At the HSE (33% exact exchange) defect energies in mass action level, beryllium-doped GaAs with a dopant concentration of 10^16.91 cm⁻³, grown at 650 °C and anion share 0.1 (remark: an upper limit) shows a log₁₀ of the concentration of compensating charges in cm⁻³ of 12.

According to VASP (PBEsol), WS2, doped with 10^20.7 cm⁻³ Nb, grown at 1000 °C with anion share 0.75 (remark: an upper limit) has a log₁₀ of the concentration of compensating charges in cm⁻³ of 12.

According to our DFT code (r²SCAN), CuGaO₂ grown at 570 °C (anion share 0.7, Cu share 1) with Mg at a doping level of 10^20.55 cm⁻³ (remark: an upper limit) has a log₁₀ of the concentration of compensating charges in cm⁻³ of 12.

According to our DFT code (r²SCAN), SnS, doped with 10^18.4 cm⁻³ Na, grown at 300 °C with anion share 1 (remark: an upper limit) has a log₁₀ of the concentration of compensating charges in cm⁻³ of 12.

According to HSE (33% exact exchange) defect energies with mass action, CuGaSe₂ grown at 700 °C (anion share 1, Cu share 1) with Li at a doping level of 10^19 cm⁻³ has a log₁₀ of the concentration of compensating charges in cm⁻³ of 16.53 and a supersaturation of the dopant of -0.466 eV.

At the DFT code (r²SCAN) level, silicon (dopant: gallium, concentration: 10^19.5 atoms/cm³, growth temperature: 700 °C) (remark: an upper limit) shows a log₁₀ of the concentration of compensating charges in cm⁻³ of 12.

At the VASP (PBEsol with hybrid band edges) level, SnS grown at 300 °C with anion share 1, incorporating 25% SnSe and 10^18.4 sodium atoms per cm³ (remark: an upper limit) shows a log₁₀ of the concentration of compensating charges in cm⁻³ of 12.

At the VASP (PBEsol) level, germanium (dopant: gallium, concentration: 10^20.03 atoms/cm³, growth temperature: 900 °C) (remark: an upper limit) shows a log₁₀ of the concentration of compensating charges in cm⁻³ of 12.